Simulation summary

compound & symmetry & functional & remark & ΔE$_{mix}$ vs. Cm W$_{3}$GeSi$_{5}$ and Cm Mo$_{3}$GeSi$_{5}$ [meV/atom] \\
\hline
W$_{2}$MoGeSi$_{5}$ & Cm & rSCAN & doubtful: it includes the strain energy of another functional's geometry & -0.936 \\